Y4SeS2 [R-3m], P substitutional on S, site fraction 1/8
functional: BEEF-vdW
DOS within ~0.4 eV of EF: 0.603 states/eV per atom

SrIr2In2 [P4/nmm]
functional: optPBE-vdW
DOS within ~0.4 eV of EF: 0.422 states/eV per atom

Ca2MgNi2 [C2/m], Zn substituting for Mg, 1 in 7
functional: PBEsol
DOS within ~0.4 eV of EF: 0.498 states/eV per atom

Ba2CaPt7B2 [C2/m], neutral interstitial Pt, supercell size: 36 atoms
functional: r2SCAN
DOS within ~0.4 eV of EF: 0.266 states/eV per atom

BaInBi4 [F-43m], Mg substituting for In, 1 in 4
functional: r2SCAN
remark: doubtful
DOS within ~0.4 eV of EF: 0.561 states/eV per atom

Hf2GaBi3 [P-4m2], neutral O interstitial, supercell size: 24 atoms
functional: r2SCAN
DOS within ~0.4 eV of EF: 0.419 states/eV per atom

Ni2Se3 [R-3c], neutral vacant Se site, supercell size: 30 atoms
functional: PBEsol
DOS within ~0.4 eV of EF: 0.622 states/eV per atom

Co2GaGe [Fm-3m]
functional: BEEF-vdW
DOS within ~0.4 eV of EF: 0.486 states/eV per atom
spin polarization near the Fermi level: 11.15 %
maximum atom-resolved spin moment: 0.639 μB

Ti4MnCu [P4/mmm], neutral vacant Ti site (13-fold site), supercell size: 24 atoms
functional: r2SCAN
DOS within ~0.4 eV of EF: 0.954 states/eV per atom
spin polarization near the Fermi level: -18.56 %
total magnetic moment per cell: 13.12 μB
maximum atom-resolved spin moment: 3.125 μB

Ta3Si5C8 [Pm], Al substitutional on Si (site 4 of 5), site fraction 1/10
functional: r2SCAN
DOS within ~0.4 eV of EF: 0.351 states/eV per atom

CrB-type ZrAl [Cmcm], Ta substitutional on Zr, site fraction 1/12
functional: HISS
DOS within ~0.4 eV of EF: 0.431 states/eV per atom

Ti6C5O [C2/m]
functional: optPBE-vdW
DOS within ~0.4 eV of EF: 0.287 states/eV per atom